| Compound | Symmetry | Case | Functional | Remark | Result |
|---|---|---|---|---|---|
| SiC | P63mc | O on C's site at the Si core of the basal 90° Shockley partial, 4H polytype, Burgers vector 1/3⟨1-100⟩, line along ⟨11-20⟩, glide plane (0001), core structure: glide set, with the single-period reconstruction, one defect per 12.3 Å of line | HSE06 on r2SCAN geometries | the same calculation in r2SCAN missed its lab check in Si; the clean core has a lower form, which was corrected for | Eb to the dislocation (Eb > 0 attractive), EF at midgap, q_core = +1, q_bulk = +2 1.01 eV; binding energy to the dislocation in charge state +2 (positive = attractive) 0.68 eV; binding energy to the dislocation in charge state +1 (positive = attractive) 1.56 eV; binding energy to the dislocation in charge state 0 (positive = attractive) 2.20 eV |
| C | Fd-3m | He interstitial at the Lomer dislocation, Burgers vector 1/2⟨110⟩, line along ⟨110⟩, glide plane (001), core structure: 5/7 ring, one defect per 10.1 Å of line | r2SCAN meta-GGA | this method missed its lab check in Si; the crystal between the cell's cores is strongly sheared | Eb to the dislocation (Eb > 0 attractive), EF − E_VBM = 0.05 eV 3.51 eV; Eb to the dislocation (Eb > 0 attractive), EF − E_VBM = 3.5 eV 3.67 eV |
| BAs | F-43m | N on As's site at the B core of the 90° Shockley partial, Burgers vector 1/6⟨112⟩, line along ⟨110⟩, glide plane (111), core structure: glide set, with the double-period reconstruction, one defect per 13.5 Å of line | dielectric-dependent r2SCAN hybrid on r2SCAN geometries | the same calculation in r2SCAN missed its lab check in Si | binding energy to the dislocation in charge state 0 (positive = attractive) 1.02 eV |
| InP | F-43m | Cu_In at the In core of the 30° Shockley partial dislocation, Burgers vector 1/6⟨112⟩, line along ⟨110⟩, glide plane (111), core structure: glide set, with its core atoms paired along the line, one defect per 16.7 Å of line | r2SCAN meta-GGA | this method missed its lab check in Si | binding energy to the dislocation, positive if they attract, Fermi level 65% of the way up the gap, charge 0 at the core and -2 in the bulk 1.27 eV; binding energy to the dislocation in charge state 0 (positive = attractive) 1.90 eV |
| GaAs | F-43m | interstitial Li at the core of the 30° Shockley partial dislocation with As core atoms, Burgers vector 1/6⟨112⟩, line along ⟨110⟩, glide plane (111), core structure: glide set, with its core atoms paired along the line, one defect per 16.0 Å of line | HSE06 on r2SCAN geometries | the same calculation in r2SCAN missed its lab check in Si; includes the potential of a charged line, which depends on the cell | Eb to the dislocation (Eb > 0 attractive), EF at midgap, q_core = -1, q_bulk = +1 0.45 eV; binding energy to the dislocation in charge state +1 (positive = attractive) -0.05 eV |
| Si | Fd-3m | interstitial Ta at the perfect screw dislocation, Burgers vector 1/2⟨110⟩, line along ⟨110⟩, core structure: glide set, reconstructed with a double period, one defect per 15.4 Å of line | dielectric-dependent r2SCAN hybrid on r2SCAN geometries | the same calculation in r2SCAN missed its lab check | binding energy to the dislocation in charge state 0 (positive = attractive) 1.31 eV |
| ZnO | P6_3mc | As_O at a perfect a-type screw dislocation in the basal plane, Burgers vector 1/3⟨11-20⟩, line along ⟨11-20⟩, core structure: shuffle set, in the middle of a six-membered ring, one defect per 12.9 Å of line | HSE06 on r2SCAN geometries | the same calculation in r2SCAN missed its lab check in Si; the core shifts or is rebuilt, so it depends on the defects' spacing | Eb to the dislocation (Eb > 0 attractive), EF at midgap, q_core = +3, q_bulk = +1 2.99 eV; binding energy to the dislocation in charge state +3 (positive = attractive) 3.05 eV; binding energy to the dislocation in charge state +1 (positive = attractive) 2.34 eV; binding energy to the dislocation in charge state 0 (positive = attractive) 1.34 eV; binding energy to the dislocation in charge state -1 (positive = attractive) 1.18 eV |
| AlAs | F-43m | Mn on Al's site at the Al core of the 90° Shockley partial, Burgers vector 1/6⟨112⟩, line along ⟨110⟩, glide plane (111), core structure: glide set, with the double-period reconstruction, one defect per 16.1 Å of line | HSE06 on r2SCAN geometries | the same calculation in r2SCAN missed its lab check in Si; includes the potential of a charged line, which depends on the cell | Eb to the dislocation (Eb > 0 attractive), EF − E_VBM = 0.94 eV 1.03 eV; Eb to the dislocation (Eb > 0 attractive), EF − E_VBM = 1.68 eV 0.10 eV |
| AlN | P6_3mc | Sc substituting for Al at a c-type threading screw dislocation (TSD), Burgers vector b = [0001], ξ ∥ [0001], most stable core structure found, defect spacing of 10.0 Å along the dislocation line | r2SCAN meta-GGA | this method missed its lab check in Si | binding energy to the dislocation in charge state 0 (positive = attractive) 2.50 eV |
| Nb | Im-3m | Nb-site Ru impurity at the screw dislocation (b = 1/2⟨111⟩), Burgers vector b = 1/2⟨111⟩, ξ = ⟨111⟩, linear defect density of 1 per 8.5 Å | RPBE on PBEsol geometries | the same calculation in r2SCAN missed its lab check in other metals; only the best place tried, as it's hardly bound or is repelled | segregation energy to the dislocation, sign chosen so that positive means attraction -0.04 eV |
| GaN | P6_3mc | Na_i at the threading screw dislocation (b = c), Burgers vector b = [0001], ξ ∥ [0001], most stable core structure found, defect spacing of 10.4 Å along the dislocation line | HSE06 on r2SCAN geometries | the same calculation in r2SCAN missed its lab check in Si | binding energy to the dislocation in charge state +1 (positive = attractive) 1.71 eV |
| GaP | F-43m | interstitial H at the core of the 30° Shockley partial dislocation with P core atoms, Burgers vector 1/6⟨112⟩, line along ⟨110⟩, glide plane (111), core structure: glide set, with its core atoms paired along the line, one defect per 15.4 Å of line | HSE06 on r2SCAN geometries | the same calculation in r2SCAN missed its lab check in Si; includes the potential of a charged line, which depends on the cell | Eb to the dislocation (Eb > 0 attractive), EF at midgap, q_core = -1, q_bulk = +1 1.74 eV; binding energy to the dislocation in charge state +1 (positive = attractive) 0.32 eV; binding energy to the dislocation in charge state -1 (positive = attractive) 2.12 eV |
| ZnS | F-43m | O on S's site at the perfect screw dislocation, Burgers vector 1/2⟨110⟩, line along ⟨110⟩, core structure: shuffle set, in the middle of a six-membered ring, one defect per 15.2 Å of line | r2SCAN meta-GGA | this method missed its lab check in Si; the core shifts or is rebuilt, so it depends on the defects' spacing | Eb to the dislocation (Eb > 0 attractive), EF − E_VBM = 0.12 eV 0.54 eV; Eb to the dislocation (Eb > 0 attractive), EF − E_VBM = 2.52 eV 0.77 eV |
| Pt | Fm-3m | Sc on Pt's site at the 1/2⟨110⟩ 60° dislocation, Burgers vector 1/2⟨110⟩, line along ⟨110⟩, glide plane (111), one defect per 8.3 Å of line | r2SCAN on PBEsol geometries | this method missed its lab check in other metals | segregation energy to the dislocation, sign chosen so that positive means attraction 0.15 eV |
| Ta | Im-3m | Mo on Ta's site at the 1/2⟨111⟩ 71° mixed dislocation, Burgers vector 1/2⟨111⟩, line along ⟨111⟩, glide plane (110), one defect per 8.5 Å of line | RPBE on PBEsol geometries | the same calculation in r2SCAN missed its lab check | segregation energy to the dislocation, sign chosen so that positive means attraction 0.14 eV |
| GaSb | F-43m | interstitial F at the core of the 90° Shockley partial dislocation with Ga core atoms, Burgers vector 1/6⟨112⟩, line along ⟨110⟩, glide plane (111), core structure: glide set, with the double-period reconstruction, one defect per 17.3 Å of line | r2SCAN meta-GGA | this method missed its lab check in Si; depends on the cell, as carriers may sit on the other dislocation | Eb to the dislocation (Eb > 0 attractive), EF − E_VBM = 0.07 eV 0.13 eV; Eb to the dislocation (Eb > 0 attractive), EF − E_VBM = 0.37 eV 0.13 eV |